DFT results

Crystal & System & Method & Remark & Removal energy at the easiest site found, with any ligands taken from the surface [eV] \\
\hline
Si(110), with one H on each top Si atom, after adsorbing 2.4 HCl per nm² & removal of one surface atom as SiHCl2(g), 1.25 nm² cell & RPBE//r2SCAN+rVV10 & not checked against measurements; a rebuilt layer, which a real surface needn't reach; an upper bound & 2.68 \\
initially bare Cu(100), after adsorbing 7.9 Cl per nm² & removal of one surface atom as CuCl(g), 1.01 nm² cell & r2SCAN+rVV10 & not checked against measurements; an upper bound & 4.17 \\